Simulation summary

TiCu3Al2 (P63/mmc), (10-10) surface, 10.6 Å film
functional: SG4
work function φ: 4.33 eV

GdAuSn (P6_3mc), (10-10) facet, 4.0 Å thin film
functional: r2SCAN
work function φ: 4.36 eV

Heusler FeCo2Ge (Fm-3m), Re_Fe, on 1 of 8 sublattice sites
functional: PBEsol+DMFT
largest lasting magnetic moment of any d shell in the paramagnetic regime: 2.526 μ_B
largest instantaneous d-shell magnetic moment: 2.721 μ_B

TiTaNbCo9 (Amm2), neutral Co vacancy (next to 8 Co, 1 Nb, 1 Ta and 2 Ti), 24-atom cell
functional: LDA
D(E) averaged from about 0.4 eV below to about 0.4 eV above EF: 1.304 states/eV per atom